Calculated properties

Q: What does GGA-PBE give for SnZnTe2 (I4/mcm)?
A: The formation energy is 0.07 eV per atom.

Q: What does GGA-PBEsol give for vacancy-ordered double perovskite Cs₂HfI₆?
A: The formation energy is -1.47 eV per atom.

Task: estimate the r2SCAN meta-GGA result for ordered InP₀.₅As₀.₅ (Cm).
Answer: formation energy -0.38 eV per atom

Q: What does GGA-PBEsol give for Cu₂In (P-3m1)?
A: The formation energy is 0.28 eV per atom.
When Cu2In (η, P63/mmc) is measured, the formation enthalpy is -24 kJ/mol.

Task: estimate the GGA-PBE result for AsNPbTi (P3m1).
Answer: formation energy -0.44 eV per atom

Q: What does r²SCAN+D3(BJ) give for Ga₂InN₃ (R3) (remark: doubtful: it includes the strain energy of another functional's geometry)?
A: The formation energy is -0.43 eV per atom.

Task: estimate the GGA-PBEsol result for Nb3ZrN4 (Pm-3m) (remark: doubtful: it includes the strain energy of another functional's geometry).
Answer: formation energy -1.42 eV per atom

Q: What does GGA-PBE give for Ru3Sb4 (C2/m) (remark: doubtful: it includes the strain energy of another functional's geometry)?
A: The formation energy is 0.05 eV per atom.

Task: estimate the PET-OMAD-S (machine-learned potential) result for Au₄InSb (R3).
Answer: formation energy -0.04 eV per atom

Q: What does DFT-LDA give for Cd₂Mg₂Se₃Te (P3m1) (remark: doubtful: it includes the strain energy of another functional's geometry)?
A: The formation energy is -0.76 eV per atom.

Q: What does PET-OMat-S (machine-learned potential) give for WNi2Cu (Fm-3m)?
A: The formation energy is 0.11 eV per atom.

Q: What does GGA-PBEsol give for PdNiSn2 (Pmn21)?
A: The formation energy is -0.39 eV per atom.

Q: What does GGA-PBEsol give for O₆Ti₂Zr (C2)?
A: The formation energy is -3.09 eV per atom.

Q: What does GGA-PBE give for ScSi₂Yb (Amm2) (remark: doubtful)?
A: The formation energy is -0.62 eV per atom.

Q: What does GGA-PBE give for CoCuSe₂ (P3m1) (remark: not the ground state)?
A: The formation energy is -0.09 eV per atom.

Q: What does GGA-PBE give for Al₂BiLaO₆ (P4/mmm)?
A: The formation energy is -2.56 eV per atom.

Q: What does GGA-PBEsol give for NiSi₂ (Fm-3m)?
A: The formation energy is -0.44 eV per atom.
Experiment gives it a formation enthalpy of -86.5 kJ/mol (298 K).

Q: What does GGA-PBEsol give for CoGa₂Zr₆ (P-62m)?
A: The formation energy is -0.44 eV per atom.

Task: estimate the SevenNet-0 (machine-learned potential) result for C₃HfSi₂ (P6₃mc).
Answer: formation energy -0.19 eV per atom

Q: What does PBE+D3(BJ) give for ordered W₀.₅Mo₀.₅S₂ (P-3m1)?
A: The formation energy is -0.98 eV per atom.

Task: estimate the DFT-LDA result for CN₃Ti₄ (C2/m) (remark: doubtful: it includes the strain energy of another functional's geometry).
Answer: formation energy -1.88 eV per atom

Q: What does DFT-LDA give for CsTlPtCl3Br3 (R3m)?
A: The formation energy is -1.24 eV per atom.

Task: estimate the rev-vdW-DF2 result for Mg₂O₃Zn (P4/mmm).
Answer: formation energy -2.05 eV per atom

Task: estimate the DFT-LDA result for CoO₄Pb₂Zn (P4/mmm) (remark: doubtful: it includes the strain energy of another functional's geometry).
Answer: formation energy -1.12 eV per atom

Q: What does GGA-PBEsol give for BaSrFe4Se6 (Amm2) (spins ferromagnetic)?
A: The formation energy is -0.75 eV per atom.

Task: estimate the SevenNet-l3i5 (machine-learned potential) result for ordered Sn₀.₁Si₀.₄Ge₀.₅ (Cm).
Answer: formation energy 0.03 eV per atom

Q: What does SevenNet-0 (machine-learned potential) give for Fe₂NiPt (R-3m)?
A: The formation energy is 0.04 eV per atom.

Task: estimate the PET-MAD-S 1.6 (machine-learned potential) result for Ag₄BaPSb (R3m).
Answer: formation energy -0.36 eV per atom

Q: What does revTPSS give for AlGaInSb₃ (P3m1)?
A: The formation energy is -0.05 eV per atom.

Task: estimate the DFT-LDA result for CoIrNbRu (Pmmm).
Answer: formation energy -0.35 eV per atom

Q: What does GGA-PBE give for In3Ga2P4As (Imm2) (remark: doubtful: it includes the strain energy of another functional's geometry)?
A: The formation energy is -0.26 eV per atom.

Q: What does GGA-PBE give for Ag2TeO3 (C2/m)?
A: The formation energy is -0.36 eV per atom.